Task: estimate the r2SCAN+rVV10 shifted to the HSE06 gap result for FrSH (I4/m, no. 87).
Answer: refractive index at 589 nm (across c) 1.96 and refractive index at 589 nm (along c) 1.91

Q: What does r2SCAN+rVV10 shifted to the HSE06 gap give for C<sub>10</sub>H<sub>12</sub>F<sub>8</sub> (P2<sub>1</sub>/c, no. 14)?
A: The refractive index at 589 nm (at 47° from a) is 1.51, the refractive index at 589 nm (along b) is 1.53 and the refractive index at 589 nm (at 13° from c) is 1.53.

Task: estimate the r2SCAN+U+rVV10 shifted to the HSE06 gap result for LiTi<sub>3</sub>Cl<sub>8</sub> (Cm, no. 8).
Answer: refractive index at 589 nm (along b) 1.11, refractive index at 589 nm (perpendicular to the ab plane) 1.85 and refractive index at 589 nm (along a) 2.03

Q: What does r2SCAN+rVV10 shifted to the HSE06 gap give for K<sub>2</sub>AgCl<sub>4</sub> (P4/mmm, no. 123)?
A: The refractive index at 589 nm (across c) is 1.01 and the refractive index at 589 nm (along c) is 1.58.

Q: What does r2SCAN+rVV10 shifted to the HSE06 gap give for LaCeH<sub>2</sub>Br<sub>4</sub> (P-6m2, no. 187)?
A: The refractive index at 589 nm (across c) is 1.92 and the refractive index at 589 nm (along c) is 1.85.

Task: estimate the r2SCAN+rVV10 shifted to the HSE06 gap result for C<sub>8</sub>H<sub>8</sub>BrNO<sub>4</sub>S (P-1, no. 2).
Answer: refractive index at 589 nm (at 40° from c) 1.58, refractive index at 589 nm (at 48° from a) 1.84 and refractive index at 589 nm (at 37° from b) 1.95

Q: What does r2SCAN+U shifted to the HSE06 gap give for CuGaCrO<sub>4</sub> (P4<sub>1</sub>22, no. 91)?
A: The refractive index at 589 nm (across c) is 2.14 and the refractive index at 589 nm (along c) is 1.99.

Q: What does r2SCAN+rVV10 shifted to the HSE06 gap give for Cs<sub>2</sub>Na<sub>2</sub>PuS<sub>4</sub> (C2/m, no. 12)?
A: The refractive index at 589 nm (at 8° from c) is 2.18, the refractive index at 589 nm (at 21° from b) is 2.46 and the refractive index at 589 nm (at 35° from a) is 2.52.

Q: What does r2SCAN shifted to the HSE06 gap give for AgCdAlF6 (P-31c)?
A: The refractive index at 589 nm (across c) is 1.51 and the refractive index at 589 nm (along c) is 1.49.

Task: estimate the r2SCAN+rVV10 shifted to the HSE06 gap result for C20H16Cl2O4 (P-1).
Answer: refractive index at 589 nm (at 29° from a) 1.55, refractive index at 589 nm (at 24° from c) 1.88 and refractive index at 589 nm (at 38° from b) 2.20

Q: What does r2SCAN+rVV10 shifted to the HSE06 gap give for C<sub>10</sub>H<sub>10</sub>N<sub>2</sub>O<sub>2</sub> (P2<sub>1</sub>/c, no. 14)?
A: The refractive index at 589 nm (nearly perpendicular to the ab plane) is 1.65, the refractive index at 589 nm (along b) is 1.84 and the refractive index at 589 nm (at 3° from a) is 1.88.

Q: What does r2SCAN+rVV10 shifted to the HSE06 gap give for C<sub>8</sub>H<sub>11</sub>Cl<sub>2</sub>O<sub>2</sub>PPd (P-1, no. 2)?
A: The refractive index at 589 nm (at 20° from a) is 1.74, the refractive index at 589 nm (at 38° from b) is 1.83 and the refractive index at 589 nm (at 48° from c) is 1.95.